Calculated properties

compound & symmetry & system & method & remark & result \\
\hline
monoclinic arsenic triselenide & P2₁/c & Moᵢ & r2SCAN+rVV10 & - & distance from the Mo atom to its nearest neighbour, Se (charge +3) 2.57 Å; distance from the Mo atom to its nearest neighbour, Se (charge +2) 2.58 Å; distance from the Mo atom to its nearest neighbour, Se (charge +1) 2.33 Å; distance from the Mo atom to its nearest neighbour, Se (charge -1) 2.45 Å; distance from the Mo atom to its nearest neighbour, As (charge -2) 2.51 Å \\
zinc blende ZnSe & F4̄3m & Moᵢ & DFT-HSE06 & - & distance from the Mo atom to its nearest neighbour, Se (charge +3) 2.73 Å; distance from the Mo atom to its nearest neighbour, Zn (charge +2) 2.62 Å; distance from the Mo atom to its nearest neighbour, Zn (charge +1) 2.59 Å; distance from the Mo atom to its nearest neighbour, Zn (charge 0) 2.58 Å \\
orthorhombic germanium selenide & - & Mo_{Ge} & r2SCAN+rVV10 & this charge state isn't settled & distance from the Mo atom to its nearest neighbour, Se (charge +1) 2.56 Å; displacement of the Mo atom from the lattice site (charge +1) 0.81 Å; distance from the Mo atom to its nearest neighbour, Se (charge 0) 2.55 Å; displacement of the Mo atom from the lattice site (charge 0) 0.90 Å; distance from the Mo atom to its nearest neighbour, Ge (charge -1) 2.51 Å; displacement of the Mo atom from the lattice site (charge -1) 0.93 Å \\